Within HSE06 on r2SCAN geometries, an O atom (bonded to 2 In, 1 Ga and 1 Zn; 3.03 Å from the defect) at interstitial H (charge -1; as H on metal; nearest metals Zn at 1.5 Å, Ga at 2.5 Å, Ga at 2.7 Å, In at 2.9 Å and Ga at 3.0 Å) in amorphous InGaZnO4 (cooled at 3 K/ps) (remark: such values missed their lab check; a learned potential made the glass; usually not the lowest form at this charge; includes a lasting rearrangement of the glass) is found to have a quadrupole coupling C_Q of ¹⁷O of 2.79 MHz.